Calculated properties

Formula  Symmetry  System  Theory  Remark  Result
beta-Ga2O3  C2/m  Be on Ga's site next to Li on Ga's site, charge -2, spin 1/2, on the Ga site with 4 O at a mean 1.84 Å and the Ga site with 6 O at a mean 2.00 Å, about C1 symmetry, nucleus: Ga with 4 O at 1.81 to 1.86 Å, 3.37 Å from the atom with the most spin  r2SCAN on HSE06 geometries  the isotropic part lacks core polarization; in a test radical the isotropic part was over 25% off the all-electron value  isotropic hyperfine parameter a(⁶⁹Ga) -10.2 MHz; b(⁶⁹Ga) (axial hf term, A∥ = a + 2b) 0.52 MHz
elementary step SiH2I2* → SiH2I* + I* on the Co/Si-terminated CoSi(100) surface precovered by 2.6 acac nm⁻²  -  1.56 nm² cell, acac: acetylacetonate  rev-vdW-DF2  not checked against measurements; it may split as it lands; the layer rearranges into a higher form than its reference, and a lower one may exist  ΔE of reaction with adsorbates at infinite separation -0.01 eV
bare GaAs(110)  -  F atom (in F5W; bonded to W; F-W 1.87 Å) of the adsorbed product of the step WF6 → WF5* + F*, coverage 0.74 per nm²  HSE06 ΔSCF on r2SCAN+rVV10 geometries  its lab check passed, but had no case like this; the product may have lower forms; less sure, as electrons probably drifted into a level that the hole pulls down  F 1s core ionization energy (relative to the vacuum level of the surface with no adsorbate, calibrated using one experimental peak) 689.50 eV
gas-phase reaction AlH2(CH3) + H2 → AlH3 + CH4  -  -  transition-state theory with Eckart tunneling on PW6B95-D3(BJ)//ωB97X-D3(BJ)  the same calculation in ωB97M-V missed its lab check on rates  log10 of the high-pressure-limit rate constant (cm³ molecule⁻¹ s⁻¹) at 100 °C -26.7; log10 of the high-pressure-limit rate constant (cm³ molecule⁻¹ s⁻¹) at 200 °C -23.8; log10 of the high-pressure-limit rate constant (cm³ molecule⁻¹ s⁻¹) at 300 °C -21.8; log10 of the high-pressure-limit rate constant (cm³ molecule⁻¹ s⁻¹) at 400 °C -20.4
bare Ru(0001)  -  band of the in-plane vibration of H bonded to three Ru (mixed with the up-and-down vibration of H bonded to three Ru; the higher in wavenumber of 2 such; one mode per cell) at the reacting site after the step C5H5* → C5H4* + H* (earlier: Cp is adsorbed alone), 1.0 nm² cell  rev-vdW-DF2  not checked against measurements; the product may have lower forms  infrared intensity per cell for polarization perpendicular to the surface 0.7 km/mol
wurtzite AlN  P63mc  Sc on Al's site next to a vacancy of N, charge -1, spin 1, about Cs symmetry, nucleus: N with 4 Al at 1.90 to 1.93 Å, 2.95 Å from the atom with the most spin  r2SCAN on HSE06 geometries  in a test radical the isotropic part was over 25% off the all-electron value  isotropic hyperfine parameter A_iso of ¹⁴N 13.3 MHz; nitrogen-14 anisotropic hyperfine parameter (A∥ − a)/2 1.14 MHz
the gas-phase dissociative ionization e⁻ + W(O)Et4 → WEt4⁺ (rearranged) + O + 2 e⁻  -  -  ωB97M-V//ωB97X-D3(BJ)  not checked against measurements  minimum energy thermochemically required for the reaction at 0 K 12.45 eV
a-HfO2  -  reaction Hf-O + H2S → Hf-SH + H-O of one molecule with one Hf-O bond, one scissile bond of 2.08 Å chosen for a low-energy transition state and product, 6 O around the attacked Hf, 3 Hf around the leaving O at 106° and 147° to the scissile bond  transition-state theory on r2SCAN+rVV10  not checked against measurements; a learned potential made the glass; other bonds change too; the highest of 2 saddles; the attacked bond doesn't fully break; a higher saddle may lie on the way; no tunnelling or back reaction  log10(A/s⁻¹) at 25 °C (ZPE term included in A) 11.5; log10(A/s⁻¹) at 400 °C (ZPE term included in A) 12.4; log10(A/s⁻¹) at 900 °C (ZPE term included in A) 12.7
gaseous Ti(NMe2)3(OSiH3)  -  name: tris(dimethylamido)(siloxo)titanium  ωB97M-V without VV10//ωB97X-D3(BJ)  -  magnitude of the dipole moment 1.94 D
amorphous HfO2/amorphous InGaZnO4 heterostructure  -  added Si atom (bonded to 4 O at 1.59 to 1.67 Å; 3.4 Å into the amorphous InGaZnO4 from the interface) at Si on Ga's site with added H (charge +2; 2.6 Å into the amorphous InGaZnO4 from the interface) in a stack  r2SCAN ΔSCF on HSE06 geometries  atoms' shifts narrowly missed their lab check; one small model of the interface; includes a wider rearrangement of the stack  Si 2p core level to amorphous InGaZnO4 VBM energy separation (calibrated to one measured peak) 100.79 eV
gas-phase dissociative ionization e⁻ + Mg(OH)(hfac) → Mg(OH)⁺ + hfac + 2 e⁻  -  hfac: hexafluoroacetylacetonato  PBE0-D3(BJ)//ωB97X-D3(BJ)  not checked against measurements  minimum energy thermochemically required for the reaction at 0 K 12.77 eV
α-AlF3(11-20)  -  ligand transfer F* + Hhfac → hfac* + HF, which hands hfac to a top Al atom (originally bonded to 5 F), 1.39 nm² cell  r2SCAN+rVV10  -  interatomic O-Al distance in the activated complex (bond made by the reaction) 1.77 Å; interatomic H-F distance in the activated complex (bond made by the reaction) 0.95 Å; r(H-O) at the TS, bond broken 2.23 Å; r(F-Al) at the TS, bond broken 1.94 Å; lower bound for the TS imaginary mode (magnitude) 572 cm⁻¹
alpha-cristobalite SiO2 (101) surface carrying 4.9 × 10¹⁴ single silanols/cm²  -  band of the Si-O stretch of OH bonded to Si (mixed with the motion of the slab's own bonds; one mode per cell) at the reacting site before the step O-HfBr3* + H2S → O-HfBr2(SH)* + HBr (earlier: HfBr4 binds at O-H and loses Br as HBr), cell area 1.6 nm²  DFT-PBEsol  such values missed their lab check in r2SCAN+rVV10  harmonic vibrational frequency 945 cm⁻¹
ordinary O atom close to the interface between amorphous Al2O3 and the underlying SnO(001)  -  6.1 Å into the amorphous Al2O3 from interface 2, total charge +1, reaction: O-H → H on another O, sought towards the channel's middle  HISS + transition-state theory with a kT/h prefactor  one path at one site in one model; not checked against measurements  common logarithm of the forward rate coefficient in s⁻¹, with zero-point correction, at 125 °C 10.8; common logarithm of the forward rate coefficient in s⁻¹, with zero-point correction, at 400 °C 11.9; zero-point-corrected log10 of the reverse reaction rate in s⁻¹ at 125 °C 0.9; zero-point-corrected log10 of the reverse reaction rate in s⁻¹ at 400 °C 6.0
amorphous Ga-Zn oxide (Ga:Zn = 5:1)  -  O atom (bonded to 3 Ga at 1.85 to 1.90 Å) (the lower in coupling of 2 such), defect-free, quenched sample 3  HSE06 on r2SCAN geometries  such values missed their lab check; a learned potential made the glass  ¹⁷O NMR quadrupolar coupling parameter C_Q 5.24 MHz
a-InZnO (In:Zn = 1:1)  -  In atom (bonded to 5 O and 1 H; to 6 O without the defect; 2.00 Å from the defect) at an O vacancy holding one H (charge +1; as H on metal; the missing O was bonded to 1 In and 3 Zn; nearest metals Zn at 2.0 Å, In at 2.2 Å, Zn at 2.3 Å, In at 3.0 Å and Zn at 3.1 Å)  DFT-r2SCAN  not checked against measurements; a learned potential made the glass; includes a lasting rearrangement of the glass; without the cell's charged background, about 0.2 eV higher per unit of positive charge; with the core hole its sign may differ  In 1s binding energy shift in the initial-state approximation, relative to the In mean in the pristine film 0.52 eV; initial-state contribution to the In 1s binding energy shift, referenced to the same atom with no defect present 0.43 eV